DFT results

HfNbAl₆ [P4/mmm]
functional: DFT (r2SCAN)
unscreened plasma energy of free electrons: 3.00 eV
least unscreened plasma energy over polarisations: 2.56 eV
lowest plasmon: 17.17 eV
sunlight absorbed by an opaque piece: 48 %
daylight through a 10 nm film: 18 %
width of hyperbolic range: 0.00 eV

SrRuCuGe₂ [I4̄m2]
functional: DFT (r2SCAN)
unscreened plasma energy of free electrons: 4.02 eV
least unscreened plasma energy over polarisations: 3.25 eV
lowest plasmon: 15.05 eV
plasmonic quality −ε1/ε2 at 633 nm: 0.01
sunlight absorbed by an opaque piece: 47 %
daylight through a 10 nm film: 35 %

PrMg [Pm3̄m]
functional: DFT (r2SCAN)
unscreened plasma energy of free electrons: 3.48 eV
lowest plasmon: 10.90 eV
plasmonic quality −ε1/ε2 at 633 nm: 0.27
sunlight absorbed by an opaque piece: 41 %
daylight through a 10 nm film: 25 %
mean interband ε2 from 800 to 2500 nm: 29

Sc₈P₃OS₄ [R3̄m]
functional: DFT (r2SCAN)
unscreened plasma energy of free electrons: 3.79 eV
least unscreened plasma energy over polarisations: 3.31 eV
lowest plasmon: 1.90 eV
width of clear window above plasmon: 0.00 eV
sunlight absorbed by an opaque piece: 50 %
daylight through a 10 nm film: 68 %

PdAuSb [I4mm]
functional: DFT (r2SCAN)
unscreened plasma energy of free electrons: 6.74 eV
least unscreened plasma energy over polarisations: 5.98 eV
lowest plasmon: 15.32 eV
plasmonic quality −ε1/ε2 at 633 nm: 0.13
sunlight absorbed by an opaque piece: 34 %
daylight through a 10 nm film: 21 %

Pd₂CuBi [Fm3̄m]
functional: DFT (r2SCAN)
unscreened plasma energy of free electrons: 6.09 eV
lowest plasmon: 11.82 eV
sunlight absorbed by an opaque piece: 40 %
daylight through a 10 nm film: 29 %
mean interband ε2 from 800 to 2500 nm: 24

Zr₄As₃P [P3̄m1]
functional: DFT (r2SCAN)
unscreened plasma energy of free electrons: 2.93 eV
least unscreened plasma energy over polarisations: 2.21 eV
lowest plasmon: 18.53 eV
plasmonic quality −ε1/ε2 at 633 nm: 0.08
sunlight absorbed by an opaque piece: 46 %
daylight through a 10 nm film: 31 %

CsCl-type TiFe
functional: DFT (r2SCAN)
unscreened plasma energy of free electrons: 3.72 eV
lowest plasmon: 10.30 eV
sunlight absorbed by an opaque piece: 44 %
daylight through a 10 nm film: 10 %
mean interband ε2 from 800 to 2500 nm: 18

fcc Ac
functional: DFT (r2SCAN)
unscreened plasma energy of free electrons: 4.67 eV
lowest plasmon: 7.61 eV
plasmonic quality −ε1/ε2 at 633 nm: 0.49
sunlight absorbed by an opaque piece: 33 %
daylight through a 10 nm film: 26 %
mean interband ε2 from 800 to 2500 nm: 45

Ca₂Pd₅In [I4/mmm]
functional: DFT (r2SCAN)
unscreened plasma energy of free electrons: 3.73 eV
plasmonic quality −ε1/ε2 at 633 nm: 0.11
sunlight absorbed by an opaque piece: 43 %
daylight through a 10 nm film: 24 %
width of hyperbolic range: 0.00 eV
mean interband ε2 from 800 to 2500 nm: 30

TaCrP [P4/nmm]
functional: DFT (r2SCAN)
unscreened plasma energy of free electrons: 3.17 eV
least unscreened plasma energy over polarisations: 2.59 eV
lowest plasmon: 22.15 eV
sunlight absorbed by an opaque piece: 40 %
daylight through a 10 nm film: 14 %
width of hyperbolic range: 0.00 eV

CaPdAg [Imma]
functional: DFT (r2SCAN)
unscreened plasma energy of free electrons: 4.76 eV
least unscreened plasma energy over polarisations: 4.49 eV
lowest plasmon: 8.80 eV
plasmonic quality −ε1/ε2 at 633 nm: 0.64
sunlight absorbed by an opaque piece: 35 %
daylight through a 10 nm film: 37 %

Sc₂Pd₂Au [P4/mbm]
functional: DFT (r2SCAN)
unscreened plasma energy of free electrons: 4.02 eV
least unscreened plasma energy over polarisations: 3.90 eV
lowest plasmon: 10.84 eV
plasmonic quality −ε1/ε2 at 633 nm: 0.12
sunlight absorbed by an opaque piece: 42 %
daylight through a 10 nm film: 36 %

Y₂Rh₂ZnAl [Ibam]
functional: DFT (r2SCAN)
unscreened plasma energy of free electrons: 3.76 eV
least unscreened plasma energy over polarisations: 2.66 eV
lowest plasmon: 13.63 eV
plasmonic quality −ε1/ε2 at 633 nm: 0.46
sunlight absorbed by an opaque piece: 37 %
daylight through a 10 nm film: 30 %

NiSc₆S₄ [Cmcm]
functional: DFT (r2SCAN)
unscreened plasma energy of free electrons: 2.33 eV
least unscreened plasma energy over polarisations: 2.05 eV
lowest plasmon: 12.34 eV
plasmonic quality −ε1/ε2 at 633 nm: 0.37
sunlight absorbed by an opaque piece: 46 %
daylight through a 10 nm film: 46 %

La₃Pt₄Si₂ [C2/m]
functional: DFT (r2SCAN)
unscreened plasma energy of free electrons: 3.07 eV
least unscreened plasma energy over polarisations: 2.26 eV
lowest plasmon: 13.56 eV
plasmonic quality −ε1/ε2 at 633 nm: 0.40
sunlight absorbed by an opaque piece: 43 %
daylight through a 10 nm film: 40 %